Calculated properties

According to r2SCAN, the (100) surface plane of Ta-Co compound TaCo3 (#139) (7.2 Å thick) (remark: doubtful) has a surface energy per unit area of 2.45 J/m².

According to PBEsol+D3, the (10-11) surface plane of magnesium zinc nitride MgZn2N2 (#164) (7.7 Å thick) (remark: doubtful: it includes the strain energy of another functional's geometry) has a surface energy per unit area of 1.73 J/m².